First-principles data

| crystal | space group | system | theory | ground-state Bader charge of O [e] | Bader charge difference Δq of O (defective minus pristine crystal) [e] |
|---|---|---|---|---|---|
| α-quartz silicon(IV) oxide | P3₂21 | Pt interstitial, charge 0, atom: O with 2 Si at 1.67 to 1.68 Å and 1 Pt at 2.07 Å, 2.1 Å from the defect | r2SCAN meta-GGA | -1.53 | 0.09 |